Calculated properties

At the evGW0@r2SCAN level, orthorhombic Sb2Se3 (Pnma) (-2% biaxial strain in the (010) plane) shows a calculated energy gap of 1.3 eV. In the lab, unstrained Sb2Se3 (orthorhombic, Pnma) shows a band gap of 1.2 eV. According to DFT (LDA), Al3CW8 (P422, tetragonal) has a calculated energy gap of 0.0 eV. According to DFT-PBEsol, BaCaPH (P63mc) has a calculated energy gap of 1.7 eV. At the optB86b-vdW level, GaLuNi (P-6m2, hexagonal) (in the LaNiGa lattice) shows a calculated energy gap of 0.0 eV. At the DFT-HSE06 level, ordered Hg0.375Cd0.625S (R3m, rhombohedral) shows a calculated energy gap of 1.3 eV. At the vdW-DF3-opt2 level, ordered Sn0.25Ge0.75 (R3m, rhombohedral) (biaxial ε_∥ = +0.5%, (0001) plane) shows a calculated energy gap of 0.0 eV. According to GLLB-SC, B4P3Sb (Amm2, orthorhombic) (-0.75% axial strain in the [100] direction) has a calculated energy gap of 0.6 eV. According to HSE03, Ga2Ni2Sn (P-3m1, trigonal) (biaxial ε_∥ = -3%, (0001) plane) has a calculated energy gap of 0.0 eV.